Calculated properties

Compound & Space group & System & Functional & Remark & γ_surf [J/m^2] & experiment \\
\hline
hcp Au(0001) & - & d_slab = 12.2 Å & EAM (force field) & - & 0.78 & Au (Fm-3m): mean surface energy 1.4 J/m² (solid-vapor) \\
CoMgO2(1 0 0) & Pmn21 & d_slab = 8.2 Å & DFT-PBE & not the ground state & 0.95 & - \\